Simulation summary

formula, space group, system, theory, combined contribution of all nitrogen atoms to the net spin magnetisation [electrons], combined contribution of all silicon atoms to the net spin magnetisation [electrons]
β-Si3N4, P63/m, "interstitial Si (Si_{i}), +3 charge state, S = 1/2, symmetry close to Cs", r2SCAN on HSE06 geometries, 0.42, 0.58